formula  system  theory  remark  log10 of the rate constant of the reaction from the adsorbed state in s⁻¹ (250 °C)
Mo(cht)(CO)2*-decorated amorphous HfO2 (6.7 OH per nm²), made by Mo(cht)(CO)3 → Mo(cht)(CO)2* + CO  reaction Mo(cht)(CO)2* + H2 → MoH(CO)2(cht·H)*, 10 Pa gas pressure, 1.19 nm² cell  transition-state theory on rev-vdW-DF2//r2SCAN+rVV10  not checked against measurements; a barrierless path may exist; a lower path may exist; one patch of a glass that a learned potential made; the precursor's own reaction is doubtful; the reference surface relaxed to a lower form; the saddle may be that of another motion; the surface rearranged as it relaxed  -3.1
clean copper (111) surface  reaction HfCpCl3 → Hf(C5H5)Cl2* + Cl* (HfCpCl3 = trichloro(cyclopentadienyl)hafnium) at a full inhibitor layer of acetic acid (bound by AcOH → C2H3O2* + ½ H2; 6.7 per nm²), 10 Pa gas pressure, 1.48 nm² cell  transition-state theory on optB88-vdW//r2SCAN+rVV10  not checked against measurements; an unconfirmed saddle; the inhibitors move aside, over an unknown barrier; with estimated vibrations  4.0